Simulation summary

PdPtSBr₂ (Cm, no. 8)
functional: r2SCAN+rVV10
calculated energy band gap: 0.83 eV

D023 titanium trialuminide
functional: DFT (r2SCAN)
ωln: 31.0 meV
r2SCAN-calculated λ × mean-squared phonon energy: 174 meV²

SrInGaO₄ (I4̄, no. 82)
functional: hybrid DFT (HSE06)
volume: 16.1 Å³/atom

CuZn₂AlS₄ (I4̄2m, no. 121), temperature: 300, bands: hse06, carriers: holes, doping: 19
functional: strained cells' levels (r2SCAN, without spin-orbit coupling)
deformation potential E_def of the valence band: 0.7 eV

ordered K₀.₅Na₀.₅AlSiO₄ (P1, no. 1)
functional: r2SCAN, of the electrons alone, at long wavelengths
index of refraction (n): 1.539
birefringence δ: 0.009

ScTeCl (C2/m, no. 12)
functional: r2SCAN, of the electrons alone, at long wavelengths
birefringence δ: 0.648
index of refraction (n): 2.451

Hf2Si (I4/mcm)
functional: r2SCAN, from the Fermi surface
average plasma frequency: 3.52 eV

TcOsB2 (P-6m2)
functional: DFT (r2SCAN)
net magnetic moment μ: 0.00 μB per atom

Sr₂MgH₆ (P3̄m1, no. 164)
functional: r2SCAN+rVV10
volumetric mass density: 3.18 g/cm³
formation energy with respect to competing phases: -1 meV per atom
E_coh: 2.76 eV per atom

Y₃CS₂ (P3̄m1, no. 164)
functional: phonons alone in PBEsol, at 300 K
electron mean free path λ (300 K): 8.9 nm

Rb₂Li₂HfSe₄ (C222, no. 21)
functional: DFT (r2SCAN)
volume: 30.0 Å³/atom

ScNbB3 (Cmcm)
functional: DFT (r2SCAN)
net magnetic moment μ: 0.00 μB per atom

CuHgAlSe₃ (Cm, no. 8)
functional: hybrid DFT (HSE06)
calculated direct band gap: 0.91 eV
volumetric mass density: 6.04 g/cm³
formation energy with respect to competing phases: 22 meV per atom

Li₂CaSnS₄ (I4̄2m, no. 121)
functional: a learned potential, harmonic, on a structure that the potential relaxed and DFT didn't
lowest zone-center optical phonon frequency (MLIP, imaginary shown as negative): 114 1/cm
highest Γ-point phonon frequency without LO-TO splitting (machine-learning potential): 416 1/cm
minimum phonon frequency over cell-doubling q-points with a machine-learned interatomic potential (negative values denote imaginary frequencies): 46 1/cm
largest imaginary phonon frequency from a machine-learning potential (given as negative, 0 if none): 0 1/cm
highest phonon wavenumber calculated with a machine-learning force field: 474 1/cm
MLIP-predicted mean phonon wavenumber: 232 1/cm

Ga₃AsSe₂ (P3m1, no. 156)
functional: r2SCAN+D4, averaged at 300 K
average effective mass of holes: 0.30 m_e

inverse perovskite Sr₃SnO
functional: DFT (r2SCAN)
calculated energy band gap: 0.05 eV

YFeSi (P4/nmm, no. 129)
functional: DFT (r2SCAN)
formation energy from the elements: -0.55 eV per atom

Li₄PdH₄ (R3̄m, no. 166)
functional: DFT (r2SCAN)
volume: 10.2 Å³/atom

K₂Sr₂N (R3̄m, no. 166)
functional: r2SCAN+rVV10
volumetric mass density: 2.16 g/cm³
E_coh: 2.46 eV per atom
density of states at the Fermi level: 0.457 per eV per atom

TiS (P63/mmc)
functional: r2SCAN+rVV10
smallest principal value of the plasma frequency tensor: 3.34 eV
free-carrier plasma frequency along the direction where it is highest: 3.40 eV
r.m.s. velocity on the Fermi surface: 2.89 10⁵ m/s
bulk resistivity times mean free path, ρ0λ: 15.0 10⁻¹⁶ Ω m²
ρλ along the best axis: 14.8 10⁻¹⁶ Ω m²
ρλ along the worst axis: 15.0 10⁻¹⁶ Ω m²

Au2XeSe (P4/nmm)
functional: hybrid DFT (HSE06)
calculated energy band gap: 1.20 eV

SiCH2Br2 (Cc)
functional: hybrid DFT (HSE06)
calculated direct band gap: 5.27 eV

RbBiS₂ (R3̄m, no. 166)
functional: r2SCAN+rVV10
volume: 28.4 Å³/atom

Bi₂ScAlO₆ (R3, no. 146)
functional: DFT (r2SCAN)
optical dielectric constant: 5.50
wavenumber of the lowest optical phonon at the Γ point: 75 1/cm
highest Γ-point phonon frequency including LO–TO splitting: 714 1/cm
average frequency of the IR-active modes: 121 1/cm

Li₂SbBr₄ (I4/mmm, no. 139)
functional: r2SCAN+rVV10
remark: the magnetic order is undecided
largest atom-resolved magnetic moment: 0.08 Bohr magnetons
magnetisation μ0M: 0.01 T
magnitude of the spin polarization at the Fermi level: 2 %
energy of the lowest non-ferromagnetic order relative to the ferromagnetic state: 1 meV per magnetic atom

CdGaAlTe4 (I-4)
functional: r2SCAN+rVV10, averaged at 300 K
average effective mass of holes: 0.60 m_e

Li₃NiUO₅ (Cm, no. 8)
functional: PET-OMat
isochoric thermal pressure coefficient γV (ML potential, 300 K): 3.65 MPa/K

cubic lithium nitride
functional: DFT (r2SCAN)
formation energy from the elements: -0.30 eV per atom
experiment: Li3N (P6/mmm): formation enthalpy = -164.56 kJ/mol (298 K)

SrGa₃Ge (I4mm, no. 107)
functional: DFT (r2SCAN)
width of the hyperbolic energy window: 0.00 eV
CIELAB chroma C*ab: 2
CIELAB L*: 82
red–green coordinate a*: 1
CIE 1976 colour parameter b*: -2
minimum plasma energy over polarizations: 2.34 eV

ThTc₂Si₂ (I4/mmm, no. 139)
functional: DFT (r2SCAN)
net magnetic moment μ: 0.00 μB per atom

Mg4Tl3Ge4 (C2/m)
functional: r2SCAN, for the best-conducting or the mean polarisation
energy ħω_pl of the lowest plasma resonance (highest-conductivity or mean polarisation): 13.12 eV

C14 LuMg₂
functional: DFT (r2SCAN)
formation energy from the elements: -0.05 eV per atom